crystal; space group; system; functional; result
In4NPSb2; R3m, no. 160; (0001) in-plane biaxial strain of +3%; r2SCAN meta-GGA; computed band gap 0.00 eV
Ta2Cr; I4/mmm, no. 139; [110] axis strained uniaxially by -0.5%; r2SCAN meta-GGA; volume 15.8 Å³ per atom